{"formula": "ScNbO4", "sg": "C2/m", "case": "+2.4% biaxial strain in the (001) plane", "xc": "HSE06 hybrid DFT", "frequency of the lowest Γ-point optical mode (negative values denote imaginary frequencies) [cm⁻¹]": -60.70}
{"formula": "Be4HgSSe4", "sg": "R3m, rhombohedral", "xc": "r2SCAN+rVV10", "average electron effective mass [m0]": 0.31}
{"formula": "TiMg6O8", "sg": "Fm-3m, cubic", "case": "+1.5% [001] uniaxial strain", "xc": "MS1", "strain energy per atom [meV per atom]": 1.268, "σ (uniaxial, tension positive) [GPa]": 2.820}
{"formula": "InZn3Ba", "sg": "I4mm, tetragonal", "xc": "r2SCAN meta-GGA", "ρ [g/cm³]": 6.233, "average nearest-neighbor distance [Å]": 2.827, "lattice parameter a [Å]": 4.668, "cell parameter along the c axis [Å]": 10.96, "mean first-shell distance at the Zn site [Å]": 2.677}